First-principles data

Q: What does PBE0-D3(BJ) give for gaseous ReI (remark: a ground state's spin is unsure)?
A: The energy of the quintet relative to the septet is 34.2 kJ/mol.